Computed values

According to r2SCAN, ZrRhCu (Pnma) has a density of 8.87 g cm⁻³, a signed distance to the hull of all other phases (positive above) of 57 meV/atom, a cohesive energy (E_coh) of 5.53 eV per atom and a DOS(EF) of 0.50 per eV per atom.
At the r2SCAN+rVV10 level, HfGe2F8 (C2/m, #12) shows a density of 4.80 g cm⁻³, a signed distance to the hull of all other phases (positive above) of 76 meV/atom and a cohesive energy (E_coh) of 5.00 eV per atom.
At the r2SCAN+rVV10 level, NaSCN (Pnma, #62) shows a density of 1.87 g cm⁻³, a signed distance to the hull of all other phases (positive above) of 65 meV/atom and a cohesive energy (E_coh) of 4.63 eV per atom. Measurements on it find a density of 1.73 g/cm³ (rhombic, 293 K).
At the r2SCAN level, Zn2GeO4 (Pnma) shows a density of 4.84 g cm⁻³, a signed distance to the hull of all other phases (positive above) of 35 meV/atom and a cohesive energy (E_coh) of 4.32 eV per atom. When Zn2GeO4 (R-3) is measured, the density is 4.823 g/cm³.
At the r2SCAN+rVV10 level, gallium telluride (Ga2Te3) (Cc, #9) shows a density of 5.54 g cm⁻³, a signed distance to the hull of all other phases (positive above) of 9 meV/atom and a cohesive energy (E_coh) of 3.09 eV per atom. Experimentally, Ga2Te3 (F-43m) has a cohesive energy of 3.04 eV per atom (heats of formation). Experimentally, Ga2Te3 (α, F-43m) has a density of 5.57 g/cm³ (300 K).
According to r2SCAN+rVV10, PbGe3Se4 (Pmc2_1, #26) has a density of 6.19 g cm⁻³ and a cohesive energy (E_coh) of 3.57 eV per atom.
According to r2SCAN, strontium zinc germanide (SrZn4Ge3) (P4/mmm, #123) has a density of 6.12 g cm⁻³, a signed distance to the hull of all other phases (positive above) of 42 meV/atom, a cohesive energy (E_coh) of 2.66 eV per atom and a DOS(EF) of 0.21 per eV per atom.
According to r2SCAN, Ti2NbSn intermetallic (Fm-3m, #225) has a density of 7.16 g cm⁻³, a signed distance to the hull of all other phases (positive above) of 65 meV/atom, a cohesive energy (E_coh) of 5.06 eV per atom and a DOS(EF) of 0.84 per eV per atom.
At the r2SCAN level, Sc2VTe4 (Cm) shows a density of 5.53 g cm⁻³, a signed distance to the hull of all other phases (positive above) of 12 meV/atom and a cohesive energy (E_coh) of 4.32 eV per atom.
According to r2SCAN, Sr2AlO3Br (P4/nmm) has a density of 4.76 g cm⁻³, a signed distance to the hull of all other phases (positive above) of 34 meV/atom and a cohesive energy (E_coh) of 5.47 eV per atom.
At the r2SCAN level, GdB2O5H (P2_1, #4) shows a density of 4.80 g cm⁻³, a signed distance to the hull of all other phases (positive above) of 32 meV/atom and a cohesive energy (E_coh) of 6.38 eV per atom.
According to r2SCAN+rVV10, Rb2AgTaS4 (Fddd) has a density of 4.20 g cm⁻³, a signed distance to the hull of all other phases (positive above) of -9 meV/atom and a cohesive energy (E_coh) of 4.37 eV per atom.
At the r2SCAN level, iron aluminum germanide (Fe6AlGe) (P4/mmm, #123) shows a density of 7.44 g cm⁻³, a signed distance to the hull of all other phases (positive above) of 5 meV/atom, a cohesive energy (E_coh) of 4.56 eV per atom and a DOS(EF) of 0.43 per eV per atom.
At the r2SCAN level, Ca2PdIn3 intermetallic (Cm, #8) shows a density of 5.85 g cm⁻³, a signed distance to the hull of all other phases (positive above) of 31 meV/atom, a cohesive energy (E_coh) of 3.23 eV per atom and a DOS(EF) of 0.34 per eV per atom.
At the r2SCAN level, barium yttrium zinc oxide (BaY2ZnO5) (Pnma, #62) shows a density of 6.14 g cm⁻³, a signed distance to the hull of all other phases (positive above) of 1 meV/atom and a cohesive energy (E_coh) of 6.05 eV per atom.
According to r2SCAN, Cr2SiO4 (Fddd, #70) has a density of 4.27 g cm⁻³, a signed distance to the hull of all other phases (positive above) of 113 meV/atom and a cohesive energy (E_coh) of 5.63 eV per atom.
At the r2SCAN level, Y2PtSn (P21/m) shows a density of 8.13 g cm⁻³, a signed distance to the hull of all other phases (positive above) of -2 meV/atom, a cohesive energy (E_coh) of 5.42 eV per atom and a DOS(EF) of 0.25 per eV per atom.
At the r2SCAN+rVV10 level, zinc beryllium telluride (ZnBe2Te3) (Imm2, #44) shows a density of 5.34 g cm⁻³, a signed distance to the hull of all other phases (positive above) of 9 meV/atom and a cohesive energy (E_coh) of 3.30 eV per atom.
At the r2SCAN level, rock-salt CoO (Fm-3m) shows a density of 6.58 g cm⁻³ and a cohesive energy (E_coh) of 4.86 eV per atom. When it is measured, the density is 6.39 g/cm³ (293 K) and the cohesive energy is 911.8 kJ/mol, or 4.725 eV per atom (standard enthalpy of atomisation at 298 K).
At the r2SCAN level, orthorhombic Cu3Ge shows a density of 8.86 g cm⁻³, a signed distance to the hull of all other phases (positive above) of 10 meV/atom, a cohesive energy (E_coh) of 3.88 eV per atom and a DOS(EF) of 0.26 per eV per atom.
At the optB86b-vdW level, 2H-TaSe2 (P63/mmc) shows a density of 8.43 g cm⁻³, a signed distance to the hull of all other phases (positive above) of 5 meV/atom and a DOS(EF) of 0.93 per eV per atom. Experimentally, it has a density of 8.669 g/cm³ (2H).
At the r2SCAN level, cerium iron silicide (CeFeSi) (P4/nmm, #129) shows a density of 6.58 g cm⁻³, a signed distance to the hull of all other phases (positive above) of 24 meV/atom, a cohesive energy (E_coh) of 4.91 eV per atom and a DOS(EF) of 0.92 per eV per atom.
At the r2SCAN+U+rVV10 level, Ba16Mn7SnI48 (P-1) shows a density of 5.04 g cm⁻³ and a signed distance to the hull of all other phases (positive above) of 5 meV/atom.
At the r2SCAN+rVV10 level, cesium samarium sulfide (CsSmS2) (R-3m, #166) shows a density of 4.82 g cm⁻³ and a signed distance to the hull of all other phases (positive above) of -153 meV/atom.
According to r2SCAN, LaTlP2Se6 (P2_1/c, #14) has a density of 5.25 g cm⁻³, a signed distance to the hull of all other phases (positive above) of -39 meV/atom and a cohesive energy (E_coh) of 3.63 eV per atom.
At the r2SCAN+rVV10 level, Sc2Hf2N3 (C2/m) shows a density of 8.83 g cm⁻³, a signed distance to the hull of all other phases (positive above) of 69 meV/atom, a cohesive energy (E_coh) of 7.03 eV per atom and a DOS(EF) of 0.27 per eV per atom.
According to r2SCAN+U, orthorhombic Mo3Sc2O12 has a density of 3.06 g cm⁻³ and a signed distance to the hull of all other phases (positive above) of -63 meV/atom.
According to r2SCAN+rVV10, CaMgBi intermetallic (P4/nmm, #129) has a density of 5.33 g cm⁻³, a signed distance to the hull of all other phases (positive above) of 167 meV/atom, a cohesive energy (E_coh) of 2.77 eV per atom and a DOS(EF) of 0.46 per eV per atom.
At the r2SCAN level, La2RhAu intermetallic (P2_1/m, #11) shows a density of 9.23 g cm⁻³, a signed distance to the hull of all other phases (positive above) of 4 meV/atom, a cohesive energy (E_coh) of 5.03 eV per atom and a DOS(EF) of 0.70 per eV per atom.
At the r2SCAN+rVV10 level, bismuth indium sulfide (Bi3InS6) (R3m, #160) shows a density of 6.16 g cm⁻³, a signed distance to the hull of all other phases (positive above) of 42 meV/atom and a cohesive energy (E_coh) of 3.37 eV per atom.
At the OFR2 level, Ni3Rh2 intermetallic (Immm, #71) shows a density of 10.66 g cm⁻³ and a DOS(EF) of 1.35 per eV per atom.
At the r2SCAN+U level, zinc nickel palladium oxide (Zn7Ni8PdO16) (R-3m, #166) shows a density of 7.00 g cm⁻³ and a signed distance to the hull of all other phases (positive above) of 91 meV/atom.